{"formula": "perovskite-type RbNbO3", "sg": "Amm2", "case": "-4.5% biaxial strain in the (001) plane", "xc": "DFT (PBEsol)", "lowest ω_opt(Γ) (< 0 if imaginary) [cm-1]": 156.7, "mean electronic dielectric constant ε∞": 5.247, "n∞ (orientational average)": 2.291}
{"formula": "CeLaTa2S2", "sg": "P4mm", "xc": "SevenNet-l3i5 (machine-learned potential)", "lowest ω_opt(Γ) (< 0 if imaginary) [cm-1]": 23.42}
{"formula": "YGa2AlN4", "sg": "P-42m", "xc": "PET-OMat-S (machine-learned potential)", "lowest ω_opt(Γ) (< 0 if imaginary) [cm-1]": 162.3}
{"formula": "ordered AlAs0.5Sb0.5", "sg": "R3m", "case": "+1% biaxial strain in the (11-20) plane", "xc": "DFT (PBE)", "lowest ω_opt(Γ) (< 0 if imaginary) [cm-1]": 61.23}
{"formula": "CdI2", "case": "atomically thin sheet", "xc": "DFT (PBE)", "lowest ω_opt(Γ) (< 0 if imaginary) [cm-1]": 44.61}
{"formula": "TiTaC2", "sg": "Pmmn", "case": "+2.4% uniaxial strain along [100]", "xc": "MACE-MPA-0 (machine-learned potential)", "lowest ω_opt(Γ) (< 0 if imaginary) [cm-1]": 114.0}
{"formula": "LiAlC2O6", "sg": "R-3", "xc": "MACE-MPA-0 (machine-learned potential)", "lowest ω_opt(Γ) (< 0 if imaginary) [cm-1]": 208.8}
{"formula": "Sc2YAlN4", "sg": "C2/m", "xc": "PET-OMat-S (machine-learned potential)", "lowest ω_opt(Γ) (< 0 if imaginary) [cm-1]": -70.65}
{"formula": "Pb2BiTaO6", "sg": "P4/mmm", "xc": "MACE-MPA-0 (machine-learned potential)", "lowest ω_opt(Γ) (< 0 if imaginary) [cm-1]": -248.2}
{"formula": "wurtzite SiC", "case": "+1.5% biaxial strain in the (0001) plane", "xc": "DFT (PBEsol)", "lowest ω_opt(Γ) (< 0 if imaginary) [cm-1]": 252.9}
{"formula": "wurtzite AlP", "sg": "P6_3mc", "xc": "RPBE+D3", "lowest ω_opt(Γ) (< 0 if imaginary) [cm-1]": 102.0}
{"formula": "rutile (TiO2)", "case": "+1.5% biaxial strain in the (001) plane", "xc": "Buckingham (force field)", "lowest ω_opt(Γ) (< 0 if imaginary) [cm-1]": 165.9}
{"formula": "ordered K0.5Li0.5NbO3", "sg": "R32", "xc": "MACE-MPA-0 (machine-learned potential)", "lowest ω_opt(Γ) (< 0 if imaginary) [cm-1]": -222.0}
{"formula": "Cs4Au6S5", "sg": "P31m", "case": "+0.5% uniaxial strain along [0001]", "xc": "DFT (PBEsol)", "lowest ω_opt(Γ) (< 0 if imaginary) [cm-1]": 21.54, "mean electronic dielectric constant ε∞": 4.593, "n∞ (orientational average)": 2.143, "signed birefringence (nε − nω)": -0.282}
{"formula": "TiVHg", "sg": "I4mm", "xc": "PET-OMat-S (machine-learned potential)", "lowest ω_opt(Γ) (< 0 if imaginary) [cm-1]": 89.69}
{"formula": "cubic perovskite BaTiO3", "case": "-2.4% uniaxial strain along [110]", "xc": "DFT (PBE)", "lowest ω_opt(Γ) (< 0 if imaginary) [cm-1]": -265.1}
{"formula": "LaBiSc2O6", "sg": "P-3m1", "xc": "MACE-MPA-0 (machine-learned potential)", "lowest ω_opt(Γ) (< 0 if imaginary) [cm-1]": 37.77}
{"formula": "cubic SrTiO3", "sg": "Pm-3m", "case": "+0.75% shear strain between [110] and [001]", "xc": "DFT (PBEsol)", "remark": "doubtful", "lowest ω_opt(Γ) (< 0 if imaginary) [cm-1]": -77.96}
{"formula": "AlInN2", "sg": "P3m1", "xc": "DFT (PBE)", "lowest ω_opt(Γ) (< 0 if imaginary) [cm-1]": 144.4}
{"formula": "Ta4NbV3C4", "sg": "Pm", "xc": "MACE-MPA-0 (machine-learned potential)", "lowest ω_opt(Γ) (< 0 if imaginary) [cm-1]": 73.83}
{"formula": "SnTi2O6", "sg": "C222", "xc": "DFT (PBE)", "lowest ω_opt(Γ) (< 0 if imaginary) [cm-1]": -33.18, "mean electronic dielectric constant ε∞": 3.183}
{"formula": "PbWO5", "sg": "Pm", "xc": "PET-MAD-S 1.6 (machine-learned potential)", "lowest ω_opt(Γ) (< 0 if imaginary) [cm-1]": -198.0}
{"formula": "CsLiH4SO5", "sg": "Cm", "case": "-1.5% biaxial strain in the (001) plane", "xc": "DFT (PBE)", "lowest ω_opt(Γ) (< 0 if imaginary) [cm-1]": 43.68, "mean electronic dielectric constant ε∞": 2.439, "n∞ (orientational average)": 1.562}
{"formula": "beta-GaS", "sg": "P6_3/mmc", "xc": "PBEsol+D3(BJ)", "lowest ω_opt(Γ) (< 0 if imaginary) [cm-1]": 28.43}